PBE+rVV10L run on Ga2AlAs3 (space group Imm2), (010) surface, 18.1 Å film finished: VBM depth below vacuum = 5.08 eV
r²SCAN run on Hf2TaWC3 (space group No. 160), tantalum-site niobium (NbTa), 1 in every 4 substituted (remark: doubtful: it includes the strain energy of another functional's geometry) finished: substitutional energy = 0.32 eV
PW91 run on CuZnSe2 (space group No. 160) finished: density of states N(E) averaged over approximately E_F ± 0.2 eV = 0.479 states/eV per atom, average v_F = 4.539 10⁵ m/s
RPBE run on MgGeO3 (space group C2/m), (100) surface, 18.5 Å film finished: VBM depth below vacuum = 7.64 eV
vdW-DF-cx run on MgCdZn4O6 (space group Cm), (010) surface, 15.1 Å film finished: calculated energy band gap = 1.23 eV
PBE0 run on Li3SrGaTe4 (space group No. 215) finished: calculated widest band gap in the vicinity of the Fermi level = 2.448 eV, calculated energy separation between the highest filled and lowest empty states = 2.448 eV
PBE run on InAl3C3 (space group No. 187), indium-site thallium (TlIn), 1 in every 4 substituted finished: density of states N(E) averaged over approximately E_F ± 0.4 eV = 0.258 states/eV per atom
PBE run on CdGa4As4Se (space group No. 8), neutral cadmium antisite on the gallium site (CdGa) (site 1 of 4), simulation box of 30 atoms finished: average outward displacement of the defect's nearest neighbors = 0.128 Å, largest atomic shift in the host crystal = 0.137 Å